First-principles data

| Formula | Space group | System | Theory | Remark | Result |
|---|---|---|---|---|---|
| Ca3Ga4Al2 | C2/m | neutral Al-on-Ca antisite (12-fold site), 27-atom cell, from the pure elements | HSE06 | doubtful: it includes the strain energy of another functional's geometry | defect formation energy 2.50 eV |
| Y5S6 | C2/m | - | PBEsol | - | energy of formation -2.18 eV per atom |
| YFe2O6 | P-31m | - | r2SCAN | - | density 4.965 g/cm³; mean distance to the nearest neighbour 1.896 Å; lattice constant a 4.853 Å; lattice constant c 4.864 Å; mean distance from Fe to its 6 nearest neighbours 1.848 Å |
| Ag6Cu3Al2Sn4 | C2/m | - | r2SCAN+D3(BJ) | doubtful: the cell and its end members may not have kept one structure | energy of mixing from Ag2CuSn2 and Ag2CuAl2 in the I4/mmm structure 43.03 meV/atom |
| EuAg5 | P6/mmm | - | r2SCAN | - | density of states within about 0.4 eV of the Fermi level 1.079 states/eV per atom; spin polarisation near the Fermi level 68.21 %; largest spin moment on one atom 6.970 μB |
| LaScIn | P4/nmm | - | PBEsol | - | density of states within about 0.2 eV of the Fermi level 1.700 states/eV per atom |
| uranium difluoride dioxide | R-3m | freestanding sheet, 1 monolayer | rVV10+SOC | - | computed smallest direct gap 1.794 eV |
| IrSb2 | P2_1/c | (001) surface plane, 12.2 Å slab | HSE06 | - | work function 4.65 eV |